Simulation summary

compound	symmetry	case	experiment	functional	remark	result
NaGdRu3Si2As	#129	-	-	r2SCAN	the magnetic order is undecided	largest local moment 7.08 μ_B; net magnetization 0.60 T; spin polarization ratio at the Fermi energy (absolute value) 10 %; FM stabilisation energy against the most favourable competing order 0.0 meV per magnetic atom
Hf2Os3Si	P63/mmc	-	-	r2SCAN	-	enthalpy of formation -0.55 eV atom⁻¹
(01-13) Rb6Bi7Te14 surface	#164	-	-	r2SCAN+rVV10	-	WF 3.65 eV
(0001) YInS2 surface	#166	-	-	r2SCAN+rVV10	may be polar	surface energy 0.72 J/m²
(011) Ta10C9 surface	#12	-	-	r2SCAN	-	surface energy 3.13 J/m²
MnAlSi	P4/nmm	-	-	PBEsol	-	incompressibility 180 GPa
CeSmN2	#166	-	-	r2SCAN	-	calculated density 8.17 g cm⁻³; energy above the lowest-energy combination of other phases -2 meV atom⁻¹; DOS(E_F) 0.52 per eV per atom
K4In2O5	#14	-	-	r2SCAN	-	net magnetization 0.00 μB/atom
NaMgAlB26C6N20	#149	-	-	r2SCAN	-	shear modulus G 83 GPa; modulus of elasticity 202 GPa
FeGaO3	#148	-	FeGaO3 (orthorhombic, Pna21): density 5.53 g/cm³ (single crystal, X-ray density, Ga(2-x)Fe(x)O3 with x near 1, X-ray diffraction)	r2SCAN+U+rVV10	-	calculated density 5.83 g cm⁻³; energy above the lowest-energy combination of other phases 32 meV atom⁻¹
Be2NiAl2GeO8	#26	-	-	r2SCAN+U	-	calculated direct band gap 4.43 eV; calculated band-gap energy (incl. SOC) 4.41 eV
(201) FeCoB surface	#127	-	-	r2SCAN	-	surface energy 2.79 J/m²
CoRh2Zn	P4/mmm	-	-	r2SCAN	-	incompressibility 201 GPa
CdAl3SnAs5	P21	-	-	r2SCAN+rVV10	-	calculated energy gap 1.29 eV
ThGeO	#129	-	-	r2SCAN	-	calculated energy gap 0.00 eV
PdPtIn2	Fm-3m	-	-	r2SCAN+rVV10	-	enthalpy of formation -0.56 eV atom⁻¹
Hf5CN4	#87	isolated Ga solute atom	-	r2SCAN	-	ΔH_sol(Ga on Hf site) 2.31 eV; enthalpy of solution of Ga substituting for Hf at the solubility limit 2.31 eV; change in supercell volume on replacing one hafnium atom with gallium -2.0 Å³
Sr7Cu16SnO24	#25	-	-	r2SCAN+U	-	enthalpy of formation -1.49 eV atom⁻¹
Si15As16P2S15	#1	-	-	rev-vdW-DF2	-	atomic volume 22.9 Å3/atom
Ni20GaSn2B6	#225	-	-	r2SCAN	-	calculated density 8.83 g cm⁻³; energy above the lowest-energy combination of other phases -11 meV atom⁻¹; cohesive energy per atom 5.10 eV atom⁻¹; DOS(E_F) 0.55 per eV per atom
RaHfSe3	#62	-	-	r2SCAN	-	enthalpy of formation -1.89 eV atom⁻¹
Hf9Re4Co	P63/mmc	-	-	r2SCAN	-	incompressibility 172 GPa
KInO2	#166	-	-	r2SCAN	-	enthalpy of formation -1.82 eV atom⁻¹
GdFeSc30Te16Se32	#25	-	-	r2SCAN+rVV10	the magnetic order is undecided	net magnetization 0.15 μB/atom